Calculated properties

NaPb2IO6 (P21/c) | DFT (r2SCAN) | average vibrational frequency of the sodium atoms: 209 1/cm | average vibrational frequency of the lead atoms: 68 1/cm | average vibrational frequency of the iodine atoms: 265 1/cm | average vibrational frequency of the oxygen atoms: 401 1/cm
RePCl9 (P-1) | r2SCAN+rVV10 | average vibrational frequency of the rhenium atoms: 136 1/cm | average vibrational frequency of the phosphorus atoms: 463 1/cm | average vibrational frequency of the chlorine atoms: 196 1/cm
LuGaO3 (P6_3cm) | DFT (r2SCAN) | average vibrational frequency of the lutetium atoms: 143 1/cm | average vibrational frequency of the gallium atoms: 238 1/cm | average vibrational frequency of the oxygen atoms: 452 1/cm
wolframite-type FeNbO4 | r2SCAN+U | average vibrational frequency of the iron atoms: 238 1/cm | average vibrational frequency of the niobium atoms: 245 1/cm | average vibrational frequency of the oxygen atoms: 443 1/cm
NaGeNbO5 (P2_1/c) | DFT (r2SCAN) | average vibrational frequency of the sodium atoms: 165 1/cm | average vibrational frequency of the germanium atoms: 300 1/cm | average vibrational frequency of the niobium atoms: 256 1/cm | average vibrational frequency of the oxygen atoms: 454 1/cm
Y2FeRuO7 (Imma) | r2SCAN+U | ⟨ωph⟩: 346 1/cm | TD derived from the average phonon frequency: 663 K | maximum phonon gap: 0 1/cm | ZPVE: 64.3 meV/atom | constant-volume specific heat capacity at 298 K: 0.478 J g⁻¹ K⁻¹
orthorhombic SmCrO3 | r2SCAN+U | average vibrational frequency of the samarium atoms: 138 1/cm | average vibrational frequency of the chromium atoms: 328 1/cm | average vibrational frequency of the oxygen atoms: 441 1/cm
wurtzite-stannite Cu2ZnGeS4 (Pmn2_1) | DFT (r2SCAN) | average vibrational frequency of the copper atoms: 121 1/cm | average vibrational frequency of the zinc atoms: 144 1/cm | average vibrational frequency of the germanium atoms: 204 1/cm | average vibrational frequency of the sulfur atoms: 278 1/cm
LiAgGa2Te4 (I-4) | r2SCAN+rVV10 | average vibrational frequency of the lithium atoms: 316 1/cm | average vibrational frequency of the silver atoms: 80 1/cm | average vibrational frequency of the gallium atoms: 162 1/cm | average vibrational frequency of the tellurium atoms: 106 1/cm
BaCrS2 (P4/nmm) | DFT (r2SCAN) | ⟨ωph⟩: 172 1/cm | TD derived from the average phonon frequency: 329 K | maximum phonon gap: 0 1/cm | ZPVE: 31.9 meV/atom | constant-volume specific heat capacity at 298 K: 0.367 J g⁻¹ K⁻¹
Sr3Mn2O6 (I4/mmm) | r2SCAN+U | average vibrational frequency of the strontium atoms: 145 1/cm | average vibrational frequency of the manganese atoms: 293 1/cm | average vibrational frequency of the oxygen atoms: 375 1/cm
BeI2 (I4_1/acd) | r2SCAN+rVV10 | average vibrational frequency of the beryllium atoms: 417 1/cm | average vibrational frequency of the iodine atoms: 85 1/cm
KZn2(BO3)Cl2 (R32) | DFT (r2SCAN) | average vibrational frequency of the potassium atoms: 98 1/cm | average vibrational frequency of the zinc atoms: 186 1/cm | average vibrational frequency of the boron atoms: 907 1/cm | average vibrational frequency of the oxygen atoms: 512 1/cm | average vibrational frequency of the chlorine atoms: 141 1/cm
InAlSb2 (I-42d) | r2SCAN+rVV10 | average vibrational frequency of the indium atoms: 116 1/cm | average vibrational frequency of the aluminum atoms: 275 1/cm | average vibrational frequency of the antimony atoms: 122 1/cm
CsRb3Mg2Pb2 (Pm) | DFT (r2SCAN) | ⟨ωph⟩: 81 1/cm | TD derived from the average phonon frequency: 155 K | maximum phonon gap: 88 1/cm | ZPVE: 15.0 meV/atom | constant-volume specific heat capacity at 298 K: 0.229 J g⁻¹ K⁻¹
Sr3Mn2FeO9 (P-3m1) | r2SCAN+U | ⟨ωph⟩: 310 1/cm | TD derived from the average phonon frequency: 595 K | maximum phonon gap: 38 1/cm | ZPVE: 57.6 meV/atom | constant-volume specific heat capacity at 298 K: 0.532 J g⁻¹ K⁻¹
Sc2Ti4O9 (Cc) | r2SCAN+U | average vibrational frequency of the scandium atoms: 285 1/cm | average vibrational frequency of the titanium atoms: 279 1/cm | average vibrational frequency of the oxygen atoms: 424 1/cm
BiCu6O8 (Fm-3m) | DFT (r2SCAN) | ⟨ωph⟩: 323 1/cm | TD derived from the average phonon frequency: 620 K | maximum phonon gap: 44 1/cm | ZPVE: 60.1 meV/atom | constant-volume specific heat capacity at 298 K: 0.416 J g⁻¹ K⁻¹
YBiF6 (Fm-3m) | DFT (r2SCAN) | average vibrational frequency of the yttrium atoms: 205 1/cm | average vibrational frequency of the bismuth atoms: 116 1/cm | average vibrational frequency of the fluorine atoms: 206 1/cm
Ag3TaS4 (P-43m) | r2SCAN+rVV10 | average vibrational frequency of the silver atoms: 83 1/cm | average vibrational frequency of the tantalum atoms: 151 1/cm | average vibrational frequency of the sulfur atoms: 267 1/cm
sodalite-type Sr4Al6O12Se | DFT (r2SCAN) | average vibrational frequency of the strontium atoms: 122 1/cm | average vibrational frequency of the aluminum atoms: 500 1/cm | average vibrational frequency of the oxygen atoms: 468 1/cm | average vibrational frequency of the selenium atoms: 102 1/cm
NiRuSe4 (P2_1/c) | DFT (r2SCAN) | average vibrational frequency of the nickel atoms: 161 1/cm | average vibrational frequency of the ruthenium atoms: 199 1/cm | average vibrational frequency of the selenium atoms: 184 1/cm
Ca2PtO4 (Pbam) | DFT (r2SCAN) | average vibrational frequency of the calcium atoms: 240 1/cm | average vibrational frequency of the platinum atoms: 188 1/cm | average vibrational frequency of the oxygen atoms: 440 1/cm
AgPb2Br5 (C2/c) | r2SCAN+rVV10 | average vibrational frequency of the silver atoms: 65 1/cm | average vibrational frequency of the lead atoms: 51 1/cm | average vibrational frequency of the bromine atoms: 93 1/cm
Cs3ZnCl5 (I4/mcm) | r2SCAN+rVV10 | average vibrational frequency of the cesium atoms: 57 1/cm | average vibrational frequency of the zinc atoms: 158 1/cm | average vibrational frequency of the chlorine atoms: 138 1/cm
InGeIrO6 (P-31c) | DFT (r2SCAN) | average vibrational frequency of the indium atoms: 155 1/cm | average vibrational frequency of the germanium atoms: 255 1/cm | average vibrational frequency of the iridium atoms: 205 1/cm | average vibrational frequency of the oxygen atoms: 477 1/cm
dolomite-type CaSn(BO3)2 | DFT (r2SCAN) | average vibrational frequency of the calcium atoms: 214 1/cm | average vibrational frequency of the tin atoms: 210 1/cm | average vibrational frequency of the boron atoms: 903 1/cm | average vibrational frequency of the oxygen atoms: 514 1/cm
Cd3Al2Si3O12 (Ia-3d) | DFT (r2SCAN) | average vibrational frequency of the cadmium atoms: 135 1/cm | average vibrational frequency of the aluminum atoms: 403 1/cm | average vibrational frequency of the silicon atoms: 575 1/cm | average vibrational frequency of the oxygen atoms: 507 1/cm
MnMoSe4 (P-6m2) | r2SCAN+rVV10 | average vibrational frequency of the manganese atoms: 227 1/cm | average vibrational frequency of the molybdenum atoms: 226 1/cm | average vibrational frequency of the selenium atoms: 169 1/cm
CuBC4N4 (P-43m) | DFT (r2SCAN) | average vibrational frequency of the copper atoms: 140 1/cm | average vibrational frequency of the boron atoms: 814 1/cm | average vibrational frequency of the carbon atoms: 752 1/cm | average vibrational frequency of the nitrogen atoms: 559 1/cm
ZnNi4O5 (Immm) | r2SCAN+U | average vibrational frequency of the zinc atoms: 183 1/cm | average vibrational frequency of the nickel atoms: 229 1/cm | average vibrational frequency of the oxygen atoms: 408 1/cm
Li3LaY2Se6 (C2/m) | DFT (r2SCAN) | average vibrational frequency of the lithium atoms: 171 1/cm | average vibrational frequency of the lanthanum atoms: 111 1/cm | average vibrational frequency of the yttrium atoms: 140 1/cm | average vibrational frequency of the selenium atoms: 128 1/cm